{"compound": "SiO₂(101) (α-cristobalite, single SiOH: 4.9 nm⁻²)", "system": "surface O atom (bonded to Si, and to Hf of the adsorbate; 0.4 Å below the adsorbate-free surface's top heavy atom) beside the adsorbed product of the step O-H* + Hf(NEtMe)4 → O-Hf(NEtMe)3* + HNEtMe, θ = 0.61 nm⁻²", "method": "r²SCAN on r²SCAN+rVV10 geometries", "remark": "the product may have lower forms", "initial-state Bader charge of O (no core hole) [e]": -1.49, "Bader charge of O with the core hole (hole charge included) [e]": -0.84}
{"compound": "bare monoclinic HfO2(001)", "system": "surface O atom (bonded to H and 2 Hf; donating an H bond to Cl; 0.1 Å above the adsorbate-free surface's top heavy atom) beside reacted HCl (split into Cl (on Hf) and H (on O)), coverage 0.95 per nm²", "method": "r²SCAN on r²SCAN+rVV10 geometries", "remark": "the surface is metastable, as it has a lower form; other products may be lower", "initial-state Bader charge of O (no core hole) [e]": -1.32, "Bader charge of O with the core hole (hole charge included) [e]": -0.83}